First-principles data

* LaCuSnSe3 [P2_1/m, monoclinic], free holes: r2SCAN+SOC (remark: The undoped crystal's own electrons and holes change the coefficient by 10 μV/K or more up to 10¹⁸ per cm³ at 900 K, and the second set's often at heavier doping and lower temperature too. Those values hang on the gap, and on giving electrons and holes the same relaxation time. r2SCAN usually makes a gap too narrow) Seebeck coefficient at 300 K (doping 1e+18 per cm³) 524 μV/K, Seebeck coefficient at 300 K (doping 1e+19 per cm³) 328 μV/K, Seebeck coefficient at 300 K (doping 1e+20 per cm³) 156 μV/K, Seebeck coefficient at 300 K (doping 1e+21 per cm³) 66 μV/K